Crystal	Space group	System	Theory	Remark	Result
FeIn₂S₄ (iron indium sulfide)	No. 121	(101) surface, film 14.8 angstroms in thickness	GGA-PBEsol	-	electronic DOS in a window of about ±0.2 eV centered on the Fermi energy 0.332 states/eV per atom; spin polarization near the Fermi level -99.91 %; highest spin moment of any atom 3.071 μB
LaZr₈	No. 139	(001) surface, film 9.0 angstroms in thickness	r²SCAN	-	mean nearest-neighbour distance 3.049 Å; distance between the top and bottom atomic planes of the slab 7.734 Å; separation of the closest pair of atoms 2.993 Å
Sr3GeO	Pnma	-	HSE	-	calculated band gap E_g 0.9 eV
HfZrCS	No. 186	neutral native Zr interstitial, 32-atom supercell	MS-PBEl	-	electronic DOS in a window of about ±0.4 eV centered on the Fermi energy 0.305 states/eV per atom
Sc₂Zr₃N₄	No. 164	Ti on the Sc site, site fraction 1/8	r²SCAN	doubtful	energy of substitution 0.9 eV
Rb₄BeP₂	No. 166	(11-20) surface, film 5.7 angstroms in thickness	GGA-PBEsol	-	CBM depth below vacuum 1.2 eV
IrCo₂Al₃	No. 123	Mn on the Ir site, site fraction 1/4	HSE	-	electronic DOS in a window of about ±0.4 eV centered on the Fermi energy 0.261 states/eV per atom; spin polarization near the Fermi level -0.32 %; net μ_spin per cell 9.182 μB; highest spin moment of any atom 3.869 μB
PtB	I4/mmm	(100) surface, 3.8 Å film	HISS+SOC	-	work function Φ 5.1 eV